Computed values

Formula  System  Theory  Remark  Reactive adsorption energy from the gas (negative if exothermic) [eV]
W(NtBu)2(NMe2)2 adsorbed on bare Ta(110)  coverage 0.81 per nm², reacted: split into WC10H24N3 (on Ta), C2H4N (on Ta) and 2 × H (on Ta), 1 W-N and 2 C-H bonds opened  r²SCAN+rVV10  this method missed its lab check; other products may be lower  -7.61
SiH2(NEt2)2 adsorbed on fluorinated bixbyite In2O3(111), with 3.4 bridging F per nm²  coverage 0.56 per nm², reacted: its Si on 1 O, rearranged, and in the adsorbate 1 Si-H bond opened and 1 N-H bond formed  r²SCAN+rVV10  not checked against measurements; electrons probably enter the slab's conduction band, so it's sensitive to the cell and method; other products may be lower  -2.60
hexafluorobutadiene adsorbed on hydroxylated monoclinic HfO2(001), with 7.6 bridging OH per nm²  coverage 0.95 per nm², reacted: C4HF6 (with H from the surface, on Hf and O)  rev-vdW-DF2//r²SCAN+rVV10  not checked against measurements; other products may be lower  -1.31
SiMe3F adsorbed on bare monoclinic ZrO2(-111)  coverage 0.75 per nm², reacted: split into SiC3H9 (on O) and F (on Zr), 1 Si-F bond opened  rev-vdW-DF2//r²SCAN+rVV10  not checked against measurements; other products may be lower  -1.78
clean GaN(10-10) with adsorbed ClF3  coverage 1.01 per nm², reacted: split into Cl (on N) and 3 × F (on Ga), 3 Cl-F bonds opened  r²SCAN+rVV10  not checked against measurements  -8.50
InMe3 adsorbed on bare Si(111), with adatoms and rest atoms (2×2)  coverage 0.65 per nm², reacted: split into InCH3 (on Si) and 2 × CH3 (on Si), 2 In-C bonds opened  r²SCAN+rVV10  this method missed its lab check; other products may be lower  -4.40
SiMe3(NMe2) adsorbed on bare amorphous Al2O3  coverage 0.90 per nm², reacted: split into SiC4H12N (on Al and O) and CH3 (on Al), 1 Si-C bond opened  HSE06-D3//r²SCAN+rVV10  not checked against measurements; one small patch, and a learned potential made the glass; other products may be lower  -2.64
SiH2(NHtBu)2 adsorbed on bare Cu2O(111)  coverage 0.81 per nm², reacted: split into SiC8H21N2 (on Cu and O) and OH (with O from the surface, unbound), 1 Si-H bond opened  RPBE-D3//r²SCAN+rVV10  not checked against measurements; other products may be lower  -3.59
HBr adsorbed on AlN(0001) with 3/4 ML F (three F per four top Al atoms)  coverage 1.00 per nm², reacted: split into Br (on Al) and H (on F), 1 Br-H bond opened  rev-vdW-DF2//r²SCAN+rVV10  not checked against measurements; the slab has an unscreened polarization field; other products may be lower  -1.11
ZnEt2 adsorbed on bare Re(0001)  coverage 0.95 per nm², reacted: split into ZnC2H5 (on Re) and C2H5 (on Re), 1 Zn-C bond opened  rev-vdW-DF2  the same calculation in r2SCAN+rVV10 missed its lab check  -2.48
InMe3 adsorbed on Ge(111), with one H on each top Ge atom  coverage 0.80 per nm², reacted: split into InC2H6 (on Ge) and CH4 (with H from the surface, unbound), 1 In-C bond opened  r²SCAN+rVV10  not checked against measurements; other products may be lower  -1.64